At the HSE06 on r2SCAN geometries level, an O atom (bonded to 2 Ga and 1 Zn at 1.84 to 1.91 Å) in amorphous GaZnO_x (Ga/Zn = 1/2) (pristine, quenched model 4) (remark: such values missed their lab check; a learned potential made the glass) shows a C_Q (e²qQ/h) of ¹⁷O of 3.80 MHz. According to rev-vdW-DF2//r2SCAN+rVV10, the reaction Pb* + 2 F* + HBr(g) → Pb vacancy + PbFBr(g) + HF(g) at a top Pb atom (originally bonded to 7 F) on (111) surface of β-PbF2 (A = 1.35 nm² per surface cell) (remark: r2SCAN+rVV10 missed its lab check on which materials etch; may include a rearrangement of the surface; the vacancy's form may be peculiar to r2SCAN+rVV10) has a net reaction energy per atom removed of 2.77 eV. According to r2SCAN+rVV10 with HSE06 band edges, a substitutional Ta impurity at the Al site in ordered AlSb0.5As0.5 [P-4m2, no. 115] (chemically ordered alloy, growth conditions giving the lowest formation energy, Δμ(Ta) = -0.44 eV, Δμ(Al) = -0.34 eV with respect to elemental Ta and Al) (remark: not checked against measurements) has an energy of formation for net charge +2 with the electron chemical potential at the VBM of 2.00 eV, an energy of formation for net charge +1 with the electron chemical potential at the VBM of 2.21 eV, an energy of formation for net charge 0 with the electron chemical potential at the VBM of 2.88 eV, an energy of formation for net charge -1 with the electron chemical potential at the VBM of 4.59 eV and a formation energy with the Fermi level at midgap of 2.88 eV. According to RPBE//r2SCAN+rVV10, the reaction Ni* + 2 HCl(g) + PMe3(g) → NiCl2(PMe3)(g) + H2(g) at the added Ni atom (originally bonded to 3 Ni) on Ni(111) with an adatom (A = 1.30 nm² per surface cell) (remark: not checked against measurements; a structure isn't fully relaxed; another spin state is close in energy) has a net reaction energy per atom removed of -1.45 eV. According to r2SCAN ΔSCF on r2SCAN+rVV10 geometries, an O atom (bonded to 2 Ge of the surface) of reacted RuO4 (split into GeHO3Ru (with GeH from the slab, on Ge) and O (on Ge)) on H–Ge(100)(2×1) with one Ge–H bond per dimer atom (θ = 0.78 nm⁻²) (remark: not checked against measurements; other products may be lower) has an O 1s binding energy shift relative to O bonded to Ru in gas-phase RuO4 of -4.96 eV, an initial-state term of ΔEB(O 1s) relative to O attached to Ru in RuO4 gas of -3.02 eV and an electronic relaxation part of the oxygen 1s XPS shift, referenced to O attached to Ru in RuO4 vapour of -1.94 eV. According to r2SCAN+rVV10, the reaction Ca-O + H2 → Ca-H + H-O of one molecule with one Ca-O bond in glassy CaMgSi2O6 (lowest value found among bonds of this type) (remark: this method missed its lab check on reaction energies; a learned potential made the glass; the search is unsure in glasses with a metal) has a reaction energy relative to the gas-phase molecule and the pristine glass (negative = exothermic) of 0.69 eV. At the optB88-vdW//rev-vdW-DF2 level, CH2CH(ads) → CH2(ads) + CH(ads) on mixed-terminated (Si/Ti) Ti5Si3(0001) (remark: the same calculation in rev-vdW-DF2 missed its lab check; the program warned about an electronic state) shows an activation energy from the adsorbed reactant of 1.00 eV. According to r2SCAN+rVV10, the band of the O-H stretch of hydrogen-bonded OH bonded to Si (one mode per cell) at the reacting site after the step O-HfCl3* + H2S → O-HfCl2(SH)* + HCl (earlier: HfCl4 binds at O-H and loses Cl as HCl) on α-cristobalite SiO2(101) with 4.9 single silanols per nm² (1.6 nm² cell) (remark: such values missed their lab check in r2SCAN+rVV10; the product may have lower forms) has a harmonic wavenumber of 3396 1/cm and a harmonic wavenumber after deuteration (H → D) of 2476 1/cm. According to binary-encounter-Bethe (BEB) theory on G0W0 levels//ωB97X-D3(BJ), gaseous SiCpH2 (name: (cyclopentadienyl)dihydridosilicon) (remark: not checked against measurements) has an electron-impact total ionization cross section (TICS) at 8 eV of 0.0188 Å², an electron-impact total ionization cross section (TICS) at 10 eV of 0.560 Å², an electron-impact total ionization cross section (TICS) at 12 eV of 1.47 Å², an electron-impact total ionization cross section (TICS) at 15 eV of 3.53 Å², an electron-impact total ionization cross section (TICS) at 20 eV of 7.25 Å² and an electron-impact total ionization cross section (TICS) at 30 eV of 12.5 Å². At the RPBE ΔSCF on r2SCAN+rVV10 geometries level, a surface Si atom (bonded to 4 Ni and Si, and to N of the adsorbate; 0.1 Å above the adsorbate-free surface's top heavy atom; one of 3 alike) beside reacted Sn(NMe2)4 (split into C6H18N3Sn (on Ni and Si) and C2H6N (on Si)) on bare NiSi(010), in the setting Pnma, whose b is the shortest axis (coverage 0.44 per nm²) (remark: its lab check passed, but had no case like this; the thin slab distorts; the surface is metastable, as it has a lower form; other products may be lower) shows a BE(Si 2p3/2) relative to the Fermi edge with single-line experimental calibration of 99.79 eV and a XPS chemical shift of Si 2p3/2 from the substrate component of 0.12 eV. According to DFT-PBEsol, the band of the rock of CH3 bonded to Si (mixed with the rock of CH3 bonded to Ga; 2 modes per cell) at the reacting site after the step Ga(CH3)3(g) → Ga(CH3)2* + CH3* (at two bonded surface atoms (bare Si and bare Si)) on Si(110) slab with H atoms on the remaining surface sites (A_cell = 1.3 nm²) (remark: not checked against measurements; the product may have lower forms) has an integrated IR absorption intensity per cell, polarised along the surface normal of 31 km/mol. At the ωB97M-V/C-PCM//B3LYP-D4 level, the aqueous cleavage of the Si-O bond of Si(OSiH3)2(SiH3)-OSiH3 (a cluster model of silicon's native oxide) by H3PO4 (3 further explicit waters, etchant at 1 mol/L, associative path) (remark: this method missed its lab check) shows an activation free energy at 25 °C (largest rise from the reactants or any earlier minimum) of 84.4 kJ/mol and a log10(k_Eyring/s⁻¹) per bond at 25 °C with 1 mol/L etchant of -2.0.